DFT results

| Compound | Case | Theory | Remark | Result |
|---|---|---|---|---|
| (101)-oriented α-cristobalite SiO$_{2}$ with surface concentrations of 2.4 × 10¹⁴ OSi(CH3)3/cm² and 2.4 × 10¹⁴ OH/cm² | C atom (in C4F6; bonded to F and 2 C, and to Si of the surface) of reacted hexafluorobutadiene (turned into C5H3F6 (with CH3 from the slab, on Si)), adsorbate coverage of 0.61 per nm² | r2SCAN+rVV10 | one of several forms of this termination; other products may be lower | length of the C–F bond 1.42 Å; min. C-C bond distance 1.49 Å; longest C-C bond distance 1.53 Å; interatomic distance of the C-Si bond (adsorbate to substrate) 1.97 Å; height above the topmost non-hydrogen atom of the adsorbate-free surface -1.0 Å |
| bare Si$_{0.5}$Ge$_{0.5}$(100) slab with surface dimers buckled in a p(2 × 2) pattern | C atom (bonded to 3 F and C; one of 2 alike) of intact adsorbed hexafluoroacetylacetone (enol), adsorbate coverage of 0.82 per nm² | r2SCAN+rVV10 | one random arrangement of the alloy | length of the C–F bond 1.35 Å; bonded C–C distance 1.52 Å; height above the topmost non-hydrogen atom of the adsorbate-free surface 1.9 Å |
| structurally distorted (100)-oriented cubic TaN with a bare surface | C atom (bonded to 3 F and C; one of 2 alike) of intact adsorbed hexafluoroacetylacetone (enol), adsorbate coverage of 0.65 per nm² | r2SCAN+rVV10 | the thin slab distorts; the surface is metastable, as it has a lower form | length of the C–F bond 1.35 Å; bonded C–C distance 1.51 Å; height above the topmost non-hydrogen atom of the adsorbate-free surface 2.6 Å |
| gaseous tetrafluoroethylene (C2F4) | C atom (bonded to 2 F and C; one of 2 alike), single molecule in vacuum | r2SCAN+rVV10 | - | length of the C–F bond 1.32 Å; bonded C–C distance 1.32 Å |